Simulation summary

Crystal & Case & Method & Remark & Result \\
\hline
polar orthorhombic (Pca21) Hf0.25Zr0.75O2 with La on 12.5% of the cation sites and compensating vacancies on 3.12% of the O sites & stress-free, one quasi-random Zr21Hf7La4O62 cell, single domain, axis 1 the long one and 3 along the polarization as counted from fluorite & DFT-PBEsol & not checked against measurements; the polar phase is strongly distorted & piezoelectric constant e33 -0.36 C/m²; piezoelectric constant e31 -0.09 C/m²; piezoelectric constant e32 -0.63 C/m²; piezoelectric constant e15 0.14 C/m²; piezoelectric constant e24 0.72 C/m² \\
polar orthorhombic (Pca21) HfO$_{2}$ with Y on 3.12% of the cation sites and P on 3.12% of the cation sites & no applied stress, random alloy modelled by one Hf$_{30}$YPO$_{64}$ SQS, single-domain, axis convention: 1 the longest axis, 3 parallel to P on the fluorite-referenced branch & DFT-HSE06 & not checked against measurements & piezoelectric constant e33 -1.17 C/m²; piezoelectric constant e31 -2.03 C/m²; piezoelectric constant e32 -1.50 C/m²; piezoelectric constant e15 -0.29 C/m²; piezoelectric constant e24 0.51 C/m² \\
polar orthorhombic (Pca21) HfO$_{2}$ with Al on 9.38% of the cation sites and V on 9.38% of the cation sites & no applied stress, random alloy modelled by one Hf$_{26}$Al$_{3}$V$_{3}$O$_{64}$ SQS, single-domain, axis convention: 1 the longest axis, 3 parallel to P on the fluorite-referenced branch & DFT-PBEsol & not checked against measurements; functionals disagree widely & piezoelectric constant e33 -0.11 C/m² \\
polar orthorhombic (Pca21) HfO2 with La on 9.38% of the cation sites and V on 9.38% of the cation sites & stress-free, one quasi-random Hf26La3V3O64 cell, single domain, axis 1 the long one and 3 along the polarization as counted from fluorite & DFT (LDA) & not checked against measurements & piezoelectric constant e33 -2.68 C/m²; piezoelectric constant e31 -5.25 C/m²; piezoelectric constant e32 -3.08 C/m²; piezoelectric constant e15 -0.56 C/m²; piezoelectric constant e24 0.69 C/m² \\
polar orthorhombic (Pca21) ZrO$_{2}$ with Y on 6.25% of the cation sites and Mo on 3.12% of the cation sites & no applied stress, random alloy modelled by one Zr$_{29}$Y$_{2}$MoO$_{64}$ SQS, single-domain, axis convention: 1 the longest axis, 3 parallel to P on the fluorite-referenced branch & DFT-r2SCAN & not checked against measurements & piezoelectric constant e33 -1.97 C/m²; piezoelectric constant e31 -2.91 C/m²; piezoelectric constant e32 -2.41 C/m²; piezoelectric constant e15 -0.40 C/m²; piezoelectric constant e24 0.70 C/m² \\
wurtzite-type Al$_{0.67}$Sc$_{0.33}$N doped with hafnium on 8.33% of the cation sites and carbon on 8.33% of the anion sites & fully relaxed, single Al$_{28}$Sc$_{16}$Hf$_{4}$C$_{4}$N$_{44}$ SQS, single domain & r2SCAN+rVV10 & not checked against measurements & piezoelectric constant e33 3.04 C/m²; piezoelectric constant e31 -0.79 C/m²; piezoelectric constant e15 -0.18 C/m²; piezoelectric constant e31,f of a clamped film -3.03 C/m² \\
wurtzite-type GaN with zinc substituted on 25% and germanium on 25% of the cation sites & fully relaxed, single Ga$_{24}$Zn$_{12}$Ge$_{12}$N$_{48}$ SQS, single domain & DFT-HSE06 & not checked against measurements & piezoelectric constant e33 0.67 C/m²; piezoelectric constant e31 -0.35 C/m²; piezoelectric constant e15 -0.26 C/m²; piezoelectric constant e31,f of a clamped film -0.52 C/m² \\
wurtzite ZnO with Li on 8.33% of the cation sites and Y on 8.33% of the cation sites & stress-free, one quasi-random Zn40Li4Y4O48 cell, single domain & DFT-PBEsol & not checked against measurements & piezoelectric constant e33 1.52 C/m²; piezoelectric constant e31 -0.70 C/m²; piezoelectric constant e15 -0.50 C/m²; piezoelectric constant e31,f of a clamped film -1.62 C/m² \\